| Compound | Symmetry | Case | Theory | Remark | Change in the relaxed work of separation per Zr atom (its segregation energy from the crystal to the new surface, negative if it embrittles) [eV] | Relative change in the relaxed work of separation (from the pure crystal's) [%] | Relaxed work of separation (both faces together) [J/m²] |
|---|---|---|---|---|---|---|---|
| MoSi2 | I4/mmm | cleavage fracture on a (001) plane decorated with Zr_Mo substitutional defects, C11b structure with 2.44 Zr atoms per nm² (equivalently 1 per 4 2D primitive cells), neutral cell, separation between planes 1.33 Å apart, both cleavage faces terminated by Si | RPBE on rescaled r2SCAN geometries | not checked against measurements | -1.56 | -13.8 | 3.75 |